crystal	symmetry	case	method	remark	Fermi contact term a for ¹⁰⁷Ag [MHz]	axial component b of the ¹⁰⁷Ag hyperfine tensor (A∥ = A_iso + 2b) [MHz]
wurtzite ZnO	P63mc	Ag on Zn's site next to a vacancy of Zn, charge +1, spin 1, about C1 symmetry, nucleus: Ag with 4 O at 1.89 to 2.25 Å, part of the defect, 4.67 Å from the atom with the most spin	DD-PBE0 on HSE06 geometries	transition-metal guests' couplings missed their lab check; the ground state is unsure	2.32	-6.56